DFT results

Q: What does r²SCAN give for a Mn-on-Nb substitution (MnNb) (7-fold site) in tetragonal Nb5Te4 [I4/m, No. 87] (substitution level 1/15)?
A: The electronic density of states near the Fermi level (within about 0.4 eV) is 0.473 states/eV per atom, the degree of spin polarisation around E_F is -6.86 %, the net μ_spin per cell is 3.292 Bohr magnetons and the highest spin moment of any atom is 4.126 Bohr magnetons.

Q: What does PBEsol give for Re substituting for S (site 1 of 3) in Cu2C3S3 [P-1] (1 in 12)?
A: The electronic density of states near the Fermi level (within about 0.4 eV) is 0.311 states/eV per atom.

Q: What does PBEsol give for a Zr-on-La substitution (ZrLa) in orthorhombic La2IrIn8 [Cmmm, No. 65] (substitution level 1/6)?
A: The electronic density of states near the Fermi level (within about 0.4 eV) is 0.395 states/eV per atom.

Q: What does PBEsol give for a Cu-on-Ir substitution (CuIr) in tetragonal W2Ru5Ir [I4/mmm, No. 139] (substitution level 1/4)?
A: The electronic density of states near the Fermi level (within about 0.4 eV) is 0.780 states/eV per atom.

Q: What does OFR2 give for Nb substituting for Ti in Hf3TiAl8 [R3m] (1 in 4)?
A: The electronic density of states near the Fermi level (within about 0.4 eV) is 0.418 states/eV per atom.

Task: estimate the PBEsol result for a Pb-on-Ru substitution (PbRu) in CsCl-type RuSi (doped with 25% lead).
Answer: electronic density of states near the Fermi level (within about 0.4 eV) 0.420 states/eV per atom

Q: What does HSE06 give for rhombohedral Nb2WTiC4 [R3m, No. 160]?
A: The electronic density of states near the Fermi level (within about 0.4 eV) is 0.288 states/eV per atom.

Q: What does HLE17 give for monoclinic Pt2ZnSi [P2_1/m, No. 11]?
A: The electronic density of states near the Fermi level (within about 0.4 eV) is 0.332 states/eV per atom.

Q: What does PBEsol give for orthorhombic TaTiCu3Ga [Amm2, No. 38] (remark: doubtful: it relaxed to a cell whose proportions differ from the given one's by over 8%)?
A: The electronic density of states near the Fermi level (within about 0.4 eV) is 0.920 states/eV per atom and the ΔE_mix vs. Cmmm Ti2Cu3Ga and Cmmm Ta2Cu3Ga is 15.94 meV per atom.

Task: estimate the rSCAN result for orthorhombic WPd5Pt3 [Imm2, No. 44].
Answer: electronic density of states near the Fermi level (within about 0.4 eV) 0.810 states/eV per atom

Q: What does r2SCAN+SOC give for the neutral Ca vacancy (VCa) (next to 3 Au, 1 Ca and 12 Pd) in monoclinic Ca3Pd8Au [Cm, No. 8] (36-atom supercell)?
A: The electronic density of states near the Fermi level (within about 0.4 eV) is 0.551 states/eV per atom.

Q: What does r2SCAN+rVV10 give for a Fe-on-Ni substitution (FeNi) (site 3 of 4) in tetragonal MoNi9Al2 [P4/mmm, No. 123] (substitution level 1/36)?
A: The electronic density of states near the Fermi level (within about 0.4 eV) is 0.638 states/eV per atom, the degree of spin polarisation around E_F is -10.06 %, the net μ_spin per cell is 3.457 Bohr magnetons and the highest spin moment of any atom is 2.921 Bohr magnetons.

Task: estimate the PBEsol result for Yb5Ag3 [Fmmm] (remark: doubtful: the average over energy may be far from the value at the Fermi level itself, and can even change the other way).
Answer: electronic density of states near the Fermi level (within about 0.4 eV) 6.795 states/eV per atom

Task: estimate the PBEsol result for VMnFeCo [F-43m] (remark: doubtful).
Answer: electronic density of states near the Fermi level (within about 0.4 eV) 0.745 states/eV per atom, degree of spin polarisation around E_F -23.69 % and highest spin moment of any atom 2.164 Bohr magnetons

Q: What does PBEsol+SOC give for a neutral H interstitial in Ta2NbMoB4 [Amm2] (24-atom cell)?
A: The electronic density of states near the Fermi level (within about 0.4 eV) is 0.320 states/eV per atom.

Task: estimate the PBEsol result for a neutral Ti vacancy (11-fold site) in Ti5GaSi2 [I4/mcm] (32-atom cell).
Answer: electronic density of states near the Fermi level (within about 0.4 eV) 1.089 states/eV per atom

Task: estimate the mBEEF result for a neutral Ga-on-Mg antisite (GaMg) in tetragonal Mg2Ir2Ga [P4/mbm, No. 127] (40-atom supercell).
Answer: electronic density of states near the Fermi level (within about 0.4 eV) 0.264 states/eV per atom

Q: What does r²SCAN give for ZrPt6Cu [P4/mmm]?
A: The electronic density of states near the Fermi level (within about 0.4 eV) is 0.764 states/eV per atom.

Q: What does r2SCAN+rVV10 give for an Ag-on-Pd substitution (AgPd) in tetragonal Hf2PdCu2 [P4/mbm, No. 127] (substitution level 1/6)?
A: The electronic density of states near the Fermi level (within about 0.4 eV) is 0.704 states/eV per atom.

Task: estimate the r2SCAN+SOC result for Ba2CuGa3Ge4 [P-4m2].
Answer: electronic density of states near the Fermi level (within about 0.4 eV) 0.288 states/eV per atom

Q: What does r²SCAN give for hexagonal Mg14NiSn [P-6m2, No. 187]?
A: The electronic density of states near the Fermi level (within about 0.4 eV) is 0.349 states/eV per atom.

Task: estimate the r²SCAN result for neutral interstitial O (O_i) in fcc VH2 (24-atom supercell) (remark: doubtful).
Answer: electronic density of states near the Fermi level (within about 0.4 eV) 0.357 states/eV per atom, degree of spin polarisation around E_F -0.92 % and net μ_spin per cell 5.523 Bohr magnetons

Task: estimate the HSE06 result for cubic Pt8In15Fe [F-43m, No. 216].
Answer: electronic density of states near the Fermi level (within about 0.4 eV) 0.384 states/eV per atom, degree of spin polarisation around E_F -11.71 % and highest spin moment of any atom 3.706 Bohr magnetons

Task: estimate the LDA result for a Ti-on-Al substitution (TiAl) in cubic Co2FeAl [Fm-3m, No. 225] (substitution level 1/8).
Answer: electronic density of states near the Fermi level (within about 0.4 eV) 0.728 states/eV per atom, net μ_spin per cell 38.81 Bohr magnetons and highest spin moment of any atom 2.691 Bohr magnetons